- amorphous In2O3, O atom (bonded to 4 In; 3.85 Å from the defect) at interstitial H (charge +1; as a hydroxyl; nearest metals In at 2.4 Å, In at 2.7 Å, In at 2.8 Å, In at 2.9 Å and In at 3.7 Å): HSE06 on r2SCAN geometries (remark: such values missed their lab check; a learned potential made the glass) ¹⁷O C_Q 3.36 MHz
- a-InGaZnO (In:Ga:Zn = 10:1:1), Zn atom (bonded to 4 O; 2.15 Å from the defect) at an O vacancy holding two H (charge 0; as two H on metals; the missing O was bonded to 2 Ga and 1 Zn; nearest metals Ga at 1.6 Å, Ga at 2.1 Å, Zn at 2.1 Å, Ga at 3.2 Å and In at 3.5 Å): DFT (r2SCAN) (remark: not checked against measurements; a learned potential made the glass; includes a lasting rearrangement of the glass; with the core hole its sign may differ) Zn 1s XPS binding energy shift (initial-state approximation) referenced to the mean of all Zn sites in the defect-free film 0.31 eV, Zn 1s binding energy shift in the initial-state approximation, relative to the same atom without the defect 0.26 eV
- reaction W(CH3)6* → W(CH3)5* + CH3* on Si-terminated tetragonal WSi2(112) precovered with 4.8 I per nm², lateral cell area: 1.24 nm²: r2SCAN+rVV10//rev-vdW-DF2 (remark: the same calculation in rev-vdW-DF2 missed its lab check on clean surfaces' barriers; the barrier may be too high, as the path starts above the reactants' lowest state; the surface itself rearranges; the layer rearranges into a higher form than its reference, and a lower one may exist; the path may rise further; only an estimate, as no saddle converged) energy barrier for the surface reaction from the adsorbed initial state 0.76 eV, transition-state energy referenced to the vapor-phase reactant 0.32 eV
- (101)-oriented alpha-cristobalite SiO2 with a silanol number of 4.9 OH/nm2 (all single silanols), reaction Al-O-H* + InMe3 → Al-O-InMe2* + CH4 (next cycle's ligand exchange; following O-H* + AlMe3 → O-AlMe2* + CH4 and then O-AlMe2* + H2O → O-AlMe(OH)* + CH4 and then O-AlMe(OH)* + H2O → O-Al(OH)2* + CH4; the grafted Al is bonded to one O and one OH of the surface), lateral cell size 1.63 nm²: transition-state theory on rev-vdW-DF2//r2SCAN+rVV10 (remark: r2SCAN+rVV10 missed its lab check on barriers; the reference surface relaxed to a lower form; the starting fragment isn't quite the equation's) common logarithm of the rate coefficient in s⁻¹ for reaction from the adsorbed state at T = 100 °C 9.5, common logarithm of the rate coefficient in s⁻¹ for reaction from the adsorbed state at T = 200 °C 10.2, common logarithm of the rate coefficient in s⁻¹ for reaction from the adsorbed state at T = 300 °C 10.7, common logarithm of the rate coefficient in s⁻¹ for reaction from the adsorbed state at T = 400 °C 11.0